| formula | space group | functional | calculated E_g [eV] |
|---|---|---|---|
| ScBi2SbTe6 | R3m | rev-vdW-DF2 | 0.45 |